DFT results

Within r2SCAN, Zr2Mn3Si (P63/mmc) is found to have a crystal density of 6.39 g/cm3, an energy of cohesion of 4.69 eV/atom and a N(E_F) of 0.623 per eV per atom.
rhombohedral tetraaluminium tricarbide was studied in r2SCAN+rVV10, where its crystal density equals 3.00 g/cm3, its decomposition energy (negative if stable) equals -228 meV atom⁻¹ and its energy of cohesion equals 5.68 eV/atom. In experiments on it, the density is 2.99 g/cm³ (specific gravity).
Zn2ZrGeN4 (Pmn21) was studied in r2SCAN, where its crystal density equals 5.86 g/cm3, its decomposition energy (negative if stable) equals 52 meV atom⁻¹ and its energy of cohesion equals 4.64 eV/atom.
AuTaO4 (P21/c) was studied in r2SCAN, where its crystal density equals 10.43 g/cm3, its decomposition energy (negative if stable) equals 95 meV atom⁻¹ and its energy of cohesion equals 5.56 eV/atom.